DFT results

tetragonal W5Si3(110) on orthorhombic CaNb2O4(011) / r2SCAN+rVV10 with HSE06 band edges (remark: this method failed a lab check: a barrier's change between two metals on one substrate) / electron barrier 1.69 eV / hole barrier 0.403 eV
P63/mmc Cd(0001) on R-3m NaErS2(0001) / r2SCAN+rVV10 with HSE06 band edges (remark: this method failed a lab check: a barrier's change between two metals on one substrate; 4f levels left out) / electron barrier 1.38 eV / hole barrier 1.76 eV
orthorhombic MoP2(111) on orthorhombic ScAlN2(010) [wurtzite (10-10)] / r2SCAN+rVV10 with HSE06 band edges (remark: this method failed a lab check: a barrier's change between two metals on one substrate) / electron barrier 1.35 eV / hole barrier 2.85 eV
Pt2Si/AlGaAs2(001) metal-semiconductor junction / r2SCAN with HSE06 band edges (remark: this method failed a lab check: a barrier's change between two contacts on one III–V crystal; this method failed a lab check: a barrier's change between two nitrides or other such compounds on Si or Ge) / electron barrier 1.34 eV / hole barrier 0.397 eV
ML SnO supported on Ag(100) / r2SCAN+rVV10 with HSE06 band edges (remark: this method failed a lab check: a barrier's change between two contacts, against spectra) / electron barrier 1.47 eV / hole barrier 2.52 eV
ML MoS2 supported on Rh(110) / r2SCAN+rVV10 with HSE06 band edges (remark: this method failed a lab check: a barrier's change between two contacts, against spectra) / electron barrier 0.833 eV / hole barrier 1.24 eV
cubic Au(100) on tetragonal MnO2(100) / r2SCAN+rVV10 with HSE06 band edges (remark: this method failed a lab check: a barrier's change between two metals on one substrate) / electron barrier 0.353 eV / hole barrier 1.42 eV
cubic RuAl(110) on cubic VFeSb(110), fit 2 / r2SCAN+rVV10 with HSE06 band edges (remark: this method failed a lab check: a barrier's change between two metals on one substrate) / electron barrier 0.643 eV / hole barrier 0.802 eV
cubic LaRu2(100) on hexagonal ZnO(11-20) / r2SCAN+rVV10 with HSE06 band edges (remark: this method failed a lab check: a barrier's change between two metals on one substrate) / electron barrier 0.0257 eV / hole barrier 2.50 eV
fluorite-type CaF2(111)/Pt3Sn(111) interface / r2SCAN+rVV10 with HSE06 band edges / electron barrier 4.51 eV
monolayer ZrS2 on Td-WTe2 / r2SCAN+rVV10 with HSE06 band edges (remark: this method failed a lab check: a barrier's change between two contacts, against spectra) / electron barrier 0.263 eV / hole barrier 1.72 eV
Fm-3m Ag(100) on Fd-3m CoAl2O4(100) / r2SCAN+rVV10 with HSE06 band edges (remark: this method failed a lab check: a barrier's change between two metals on one substrate) / electron barrier 2.88 eV / hole barrier 2.21 eV
tetragonal Ti4O5(100) on cubic ZnSe(111)A / r2SCAN+rVV10 with HSE06 band edges (remark: this method failed a lab check: a barrier's change between two metals on one substrate) / electron barrier 0.638 eV / hole barrier 1.70 eV
cubic LaRh2(111) on cubic Li2S(111) / r2SCAN+rVV10 with HSE06 band edges (remark: this method failed a lab check: a barrier's change between two metals on one substrate) / electron barrier 0.771 eV / hole barrier 3.55 eV
P63/mmc PdTe(10-10) on F-43m ZnSe(110) / r2SCAN+rVV10 with HSE06 band edges (remark: this method failed a lab check: a barrier's change between two metals on one substrate) / electron barrier 1.37 eV / hole barrier 0.971 eV
ML MoSSe (S side down) supported on IrO2(110) / r2SCAN+rVV10 with HSE06 band edges (remark: this method failed a lab check: a barrier's change between two contacts, against spectra) / electron barrier 1.17 eV / hole barrier 0.780 eV